DFT results

Within r2SCAN, the hafnium indium tin carbide Hf4InSnC2 in P-6m2 is found to have an elastic constant (C11) of 282 GPa, an elastic constant (C12) of 74.3 GPa, an elastic constant (C13) of 77.5 GPa, an elastic constant (C33) of 269 GPa and an elastic constant (C44) of 96.9 GPa.